Within TASK, oxygen vacancy (V_O) in the vicinity of the GeO<sub>2</sub>/Ge(110) interface (0.3 Å deep in the a-GeO<sub>2</sub> layer measured from interface 1, bonded to 2 Ge) (remark: one site in one model; shallow levels aren't counted) is found to have a stable charge state throughout the Ge band gap of 0.00 e.
Within r2SCAN, the H-decorated O vacancy close to the interface of Al<sub>2</sub>O<sub>3</sub> on Ge(001) (0.4 Å deep in a-Al<sub>2</sub>O<sub>3</sub> from interface 1 (top (001) surface of Ge)) (remark: one site in one model; shallow levels aren't counted; includes a wider rearrangement of the stack) is found to have a stable charge state throughout the Ge band gap of 1 e.
a regular Ge-Si bond near the SiO<sub>2</sub>/Ge(001) interface (0.2 Å deep in the a-SiO<sub>2</sub> layer measured from interface 2, bonded to 2 Ge, 1 O and 1 Si) was studied in TASK (remark: one site in one model; shallow levels aren't counted; a lower state of another sort isn't counted), where its stable charge state throughout the Ge band gap equals 0.00 e.